First-principles data

We ran B3LYP-D4/C-PCM on Si-Si bond oxidation by peracetic acid in water (Si cluster model Si(OH)3-Si(SiH3)3) (explicit solvation by 3 extra waters, 1 molar etchant, oxidation in more than one elementary step) (remark: this method missed its lab check) and found that its increase in Gibbs energy at 25 °C across the pair of points setting the barrier in ωB97M-V is 69.2 kJ/mol.